Computed values

Crystal, Symmetry, Theory, Enthalpy of formation [eV/atom]
Ca3Ir2Au, P4/mmm, PBEsol, -0.28
Hf2BTe, R-3m, SOGGA, -0.75